Ca1 Si1 (No. 63), C$_{\mathrm{i}}$–V$_{\mathrm{Ca}}$ center, in a hole beside the vacant site; RPBE (remark: not checked against measurements); formation energy relative to that of another arrangement of the same pair: -0.46 eV; ΔE$_f$ relative to the most stable C site (Ca-rich limit set by E$_f$ = 0 for a native defect): 3.10 eV; ΔE$_f$ relative to the most stable C site (Si-rich limit set by E$_f$ = 0 for a native defect): 0.15 eV; relative formation energy of C (most stable site = 0) at chemical potentials midway between the two limits: 1.26 eV